Formula & Space group & System & Theory & Remark & Result \\
\hline
Ir$_{5}$Pt$_{3}$ & P4/mmm, tetragonal & at p = 2.5 GPa & PET-MAD-S 1.6 (machine-learned potential) & - & atomic volume 14 Å³/atom \\
Li3LuAs2 & P-3m1 & - & vdW-DF2 & - & calculated bandgap 0.4 eV \\
Al$_{3}$CuNi$_{4}$ & P4/mmm, tetragonal & - & optB86b-vdW & - & calculated bandgap 0.0 eV \\
AgCd$_{5}$Pd$_{2}$ & Cmmm, orthorhombic & - & r²SCAN+SOC & - & density of electronic states g(E) within roughly 0.2 eV on either side of the Fermi level 0.305 states/eV per atom \\
Br$_{6}$CdRbY & P312, trigonal & - & r²SCAN-L & - & formation enthalpy -1.8 eV per atom \\
B19 AuTi & - & +1% biaxial strain parallel to (001) & r2SCAN & - & lowest zone-center optical phonon frequency (negative if imaginary) 70.74 cm-1 \\
Hf$_{2}$MoN$_{6}$Ti$_{3}$ & P$\bar{3}$m1, trigonal & - & HSE06 & doubtful: it includes the strain energy of another functional's geometry & formation enthalpy -1.5 eV per atom \\
O$_{6}$PbRaW & P312, trigonal & - & r²SCAN+rVV10 & doubtful & directional harmonic mean hole mass ⟨1/m$_{h}$*⟩⁻¹ 2.086 m0 \\
Ge3STe2 & Cm & - & PET-OMat-S (machine-learned potential) & - & atomic volume 26 Å³/atom \\
GaBiO4 & Cmmm & - & SevenNet-l3i5 (machine-learned potential) & - & formation enthalpy -1.2 eV per atom \\
Hf$_{2}$KO$_{6}$Sc & Imm2, orthorhombic & - & AM05 & - & electron band mass 1.58 m0 \\
Hg$_{3}$Se$_{4}$Te$_{2}$Zn$_{3}$ & Cm, monoclinic & at p = 0.5 GPa & r²SCAN+D3(BJ) & - & calculated bandgap 0.4 eV \\
BaCrF6 & R-3m & at 4 GPa & SOGGA11 & - & net spin moment 0.2 μ_B/atom \\
CoTi$_{3}$ & Immm, orthorhombic & +4.5% shear, axes [100] and [001] & AM05 & - & density of electronic states g(E) within roughly 0.2 eV on either side of the Fermi level 1.203 states/eV per atom; mean Fermi velocity ⟨v$_{F}$⟩ 2.388 10⁵ m/s; ΔE vs. the undeformed cell 6.089 meV atom⁻¹; shear stress τ 2.986 GPa \\
CN$_{2}$NbTa$_{2}$ & Ama2, orthorhombic & - & SevenNet-l3i5 (machine-learned potential) & - & formation enthalpy -0.8 eV per atom \\
AsCa$_{2}$SbZn & Cmc2$_{1}$, orthorhombic & - & SevenNet-0 (machine-learned potential) & - & bulk modulus B$_{0}$ 39 GPa \\
Ge$_{4}$Ti$_{4}$V$_{3}$Zr & I$\bar{4}$2m, tetragonal & - & PBEsol & - & density 6.497 g/cc; mean nearest-neighbour (NN) spacing 2.582 Å; lattice parameter along the a axis 5.109 Å; lattice parameter c 14.22 Å; mean bond length at the V site for 8-fold coordination 2.589 Å; mean bond length at the Zr site for 8-fold coordination 2.626 Å \\
CdSSeZn & Pmn2$_{1}$, orthorhombic & - & r²SCAN+D3(BJ)-ATM & - & mean clamped-ion dielectric constant 5.874; direction-averaged n(0) 2.424 \\
AlHf$_{4}$N$_{4}$ & I4/m, tetragonal & at p = 8 GPa & r2SCAN & without LO-TO splitting & highest-frequency Γ mode without LO–TO splitting 579 cm-1 \\
HfSnSe4 & P2/m & on the lattice of HfTiSe4 & r2SCAN & - & density of electronic states g(E) within roughly 0.2 eV on either side of the Fermi level 0.136 states/eV per atom \\
Mg$_{4}$O$_{8}$SiTi & F$\bar{4}$3m, cubic & - & PBEsol & - & bulk modulus B$_{0}$ 171 GPa \\
Cl$_{6}$GeK$_{2}$Zn & R3, rhombohedral & under biaxial strain of +3% in the (10$\bar{1}$0) plane, other dimensions fixed & HSE06 & - & calculated bandgap 4.9 eV \\
GaHf$_{2}$N & P6$_{3}$/mmc, hexagonal & - & GAM & - & atomic volume 16 Å³/atom \\
AuCrS2 & R-3m, rhombohedral & - & mBEEF & - & maximum local spin moment 3.068 μB \\